Simulation summary

Crystal & Space group & Case & Method & Remark & Result \\
\hline
rock-salt magnesium oxide & - & Ga dopant on a Mg site adjacent to an O vacancy, ground-state configuration in each charge state & DFT-r2SCAN & not checked against measurements & relaxation volume in charge state -1 with the Fermi level at the valence band maximum 14.1 Å³; relaxation volume at charge -1, Fermi level at the bottom of the conduction band 4.3 Å³; minimum dE_f/dε over defect orientations for biaxial tensile strain in the (001) plane, q = -1, E$_{F}$ at the VBM -234 meV/%; largest (most positive) strain derivative of the formation energy among defect orientations, (001) biaxial tension, charge state -1, Fermi level at the valence band maximum -188 meV/%; dE_f/dε for uniaxial stress ∥ [110] (ε > 0 in tension, q = -1, E$_{F}$ = E$_{VBM}$, min. over orientations) -111 meV/%; maximum strain derivative of the defect formation energy over orientations, uniaxial tension along [110], charge state -1, Fermi level at the VBM -89 meV/% \\
ordered Hf$_{0.5}$Zr$_{0.5}$O$_{2}$ & Pc & Ga dopant on a Hf site adjacent to a N dopant on an O site, polar orthorhombic phase, Hf and Zr in alternate (001) planes, charge +1, spin 1/2, on the O site with 2 Hf and 1 Zr at a mean 2.11 Å, about C1 symmetry, nucleus: Zr with 7 O at 2.04 to 2.31 Å, 3.08 Å from the atom with the most spin & PBEsol on HSE06 geometries & the isotropic part lacks core polarization & b(⁹¹Zr) (axial hf coupling, A∥ = a + 2b) -3.44 MHz \\